{"compound": "aminated m-HfO2(001) holding bridging NH2 and bridging OH at 3.8 and 3.8 per nm² respectively", "system": "recoil ejection of H from the surface, 1.06 nm² slab at 0 K, H launched along the outward normal from 1.39 Å below the top atom, 1 bond to substrate O", "method": "r2SCAN molecular dynamics", "remark": "not checked against measurements; from the kinematics of one elastic head-on hit from behind, so not a sputtering threshold", "minimum He projectile energy E_min for the threshold recoil [eV]": 9.09, "minimum Ne projectile energy E_min for the threshold recoil [eV]": 32.3, "minimum Ar projectile energy E_min for the threshold recoil [eV]": 60.9, "minimum Kr projectile energy E_min for the threshold recoil [eV]": 124, "minimum Xe projectile energy E_min for the threshold recoil [eV]": 193, "critical electron-beam energy for recoil ejection [keV]": 2.68}
{"compound": "InF3(01-12) slab", "system": "reaction In* + 3 F* + 2 Htfac(g) → In vacancy + InF(tfac)2(g) + 2 HF(g) (tfac = trifluoroacetylacetonate) at a top In atom (originally bonded to 6 F), lateral cell area of 1.17 nm²", "method": "rev-vdW-DF2//r2SCAN+rVV10", "remark": "r2SCAN+rVV10 missed its lab check on which materials etch", "energy change of the overall reaction per etched atom [eV]": 3.30}
{"compound": "clean Si(001)-2×1", "system": "band of the twist of SiH2 bonded to Cl and Ge (one mode per cell) at the reacting site after the step SiH3Cl(g) → SiH2Cl* + H* (at the two atoms of one dimer (bare Si and bare Ge)), 2.4 nm² cell", "method": "r2SCAN+rVV10", "remark": "not checked against measurements; the product may have lower forms", "surface-normal component of the infrared intensity per cell [km/mol]": 1.4}
{"compound": "the (11-28)[1-100] symmetric tilt grain boundary in hcp Zr", "method": "PBEsol + Landauer transport", "remark": "the same calculation in r2SCAN missed its lab check; may include another fault beside the boundary; may depend on the cell's size", "specific resistance [fΩ m²]": 2.99, "mean electron reflectivity [%]": 65.4, "G/A (Landauer) [×10¹⁵ S/m²]": 0.2186}